formula, symmetry, case, functional, result
C18H16CdN14O2, "P-1, no. 2", "(2-10) slab, H-terminated, with H3N beneath", r²SCAN+rVV10, outward shift δz of outer H atoms with respect to mid-slab 0.19 Å
1:2 ordered perovskite Ba3NiNb2O9, -, "(0001) slab, terminated by a half layer of Ni, with BaO3 beneath", r²SCAN+U, outward shift δz of outer Ni atoms with respect to mid-slab -0.55 Å
CaMgB14, Imma, "(110) surface, ending in half a plane of Mg over 2 B", r2SCAN meta-GGA, outward shift δz of outer Mg atoms with respect to mid-slab 0.19 Å
ZnTa2N4, Fd-3m, "(100) surface, ending in half a plane of Zn over 2 N", r2SCAN meta-GGA, outward shift δz of outer Zn atoms with respect to mid-slab -0.63 Å
Ni2Ge3O8, "C2/m, no. 12", "(100) slab, Ni-terminated, with 2 O beneath", r²SCAN+U, outward shift δz of outer Ni atoms with respect to mid-slab -0.42 Å
Ba5In5O12, "P-1, no. 2", "(011) slab, terminated by a half layer of In, with BaO2, In and O beneath", r2SCAN meta-GGA, outward shift δz of outer In atoms with respect to mid-slab 0.07 Å
BaSrAs2, P-62m, "(10-10) surface, ending in Ba over 2 As", r²SCAN+rVV10, outward shift δz of outer Ba atoms with respect to mid-slab 0.04 Å
CoGeTe, Pbca, "(001) surface, ending in Te over Co", r2SCAN meta-GGA, outward shift δz of outer Te atoms with respect to mid-slab 0.06 Å
ZnVP2O7, "P2_1/c, no. 14", "(010) slab, Zn-terminated, with V beneath", r²SCAN+U, outward shift δz of outer Zn atoms with respect to mid-slab -0.45 Å
BaSrMnWO6, "F-43m, no. 216", "(110) slab, terminated by 2 O, with BaSrMnWO2 beneath", r²SCAN+U, outward shift δz of outer O atoms with respect to mid-slab -0.15 Å
Cs3HgBr5, "Pnma, no. 62", "(011) slab, Br-terminated, with Br and Cs beneath", r²SCAN+rVV10, outward shift δz of outer Br atoms with respect to mid-slab -0.46 Å
Pd8In2Se, "P4/mmm, no. 123", "(001) slab, terminated by a half layer of Se, with 2 Pd beneath", r2SCAN meta-GGA, outward shift δz of outer Se atoms with respect to mid-slab -0.27 Å